Calculated properties

## Ag3F8Ta in #15
HSE results
calculated band gap: 4.11 eV

## Ba8Hf8O25 in #47
HSE results
calculated lowest direct bandgap: 5.10 eV
calculated E_gap with SO coupling: 4.86 eV

## Be2CaN2 in #140
r²SCAN results
cell volume per atom: 10.6 Å^3/atom

## HgIr2Se4 in #11, (0 0 1) slab
r²SCAN results
surface energy γ: 0.26 J m⁻²

## N2Na2Ti in #72
r²SCAN results
mass per unit volume: 2.76 g/cm^3
E_hull (compound itself excluded from the hull): 29 meV per atom
cohesive energy (E_coh): 4.18 eV per atom

## F5Mo2NaO4 in #5
HSE06+D3 results
calculated lowest direct bandgap: 5.31 eV
calculated E_gap with SO coupling: 5.24 eV
mass per unit volume: 3.07 g/cm^3
E_hull (compound itself excluded from the hull): 90 meV per atom

## CrNbSi in #189
r²SCAN results
maximum local magnetic moment: 2.36 μ_B
μ0M: 0.58 T
absolute DOS spin polarization at EF: 28 %
magnetic energy difference ΔE = E_other − EFM (lowest-energy other order): 44 meV per magnetic atom

## GeHf2Sb in #194
r²SCAN results
mean specific surface energy of the Wulff polyhedron: 1.36 J m⁻²
area fraction of the dominant facet family in the Wulff shape: 47 %
Wulff shape flatness: 1
elongation ratio of the Wulff shape: 1.33
sphericity of the equilibrium crystal shape: 0.94
nanoparticle formation energy (size 5 nm): -0.463 eV per atom